Calculated properties

Compound & Space group & System & Functional & Mean atomic volume [Å3/atom] \\
\hline
In$_2$GaBP$_4$ & No. 1 & - & PBEsol & 20 \\
trirutile-type MgBi$_2$O$_6$ & - & +2% (001) biaxial strain & MACE-MPA-0 (machine-learned potential) & 14 \\
RuCo3Ni2 & Amm2 & - & SevenNet-0 (machine-learned potential) & 11 \\
FeCu$_3$C$_6$N$_6$ & No. 162 & -1% (11$\bar{2}$0) biaxial strain & PBEsol & 16 \\